oxygen vacancy with incorporated fluorine near the interface between amorphous ZrO2 and the amorphous Al2O3 beneath it, distance from interface 1 into the amorphous Al2O3: 1.9 Å by HISS (remark: one site in one model; shallow levels aren't counted) => thermodynamically stable charge state for all Fermi levels in the gap of amorphous ZrO2 1 e